DFT results

DFT-r2SCAN run on strontium lutetium oxide (Cmcm), at 600 K finished: lattice contribution to the thermal conductivity = 4.2 W/(m K), monoisotopic lattice thermal conductivity = 4.2 W/(m K), lattice thermal conductivity κL for 100 nm grains = 3.4 W/(m K), lattice thermal diffusivity (D_lat) = 1.5 mm²/s, isochoric heat capacity per unit volume = 2.80 MJ/(m³ K), anharmonic phonon linewidth as a percentage of phonon frequency (weighted by heat capacity) = 4.4
r²SCAN+U run on MnNbVO6 (Cm), at 300 K finished: lattice thermal conductivity along the a axis = 2.2 W/(m K), κph ∥ b = 3.3 W/(m K), c-axis lattice thermal conductivity = 1.9 W/(m K)
DFT-r2SCAN run on CuMgO2 (I41/amd), at 600 K finished: lattice thermal conductivity along the a axis = 12 W/(m K), κph ∥ b = 12 W/(m K), c-axis lattice thermal conductivity = 4.3 W/(m K)
DFT-r2SCAN run on ε-tricobalt nitride, at 300 K (remark: metallic, and in good metals electrons carry most of the heat; the lattice part leaves out scattering by electrons, so may be too high) finished: lattice contribution to the thermal conductivity = 10 W/(m K), monoisotopic lattice thermal conductivity = 10 W/(m K), lattice thermal conductivity κL for 100 nm grains = 7.7 W/(m K), lattice thermal diffusivity (D_lat) = 2.8 mm²/s, isochoric heat capacity per unit volume = 3.59 MJ/(m³ K), anharmonic phonon linewidth as a percentage of phonon frequency (weighted by heat capacity) = 0.61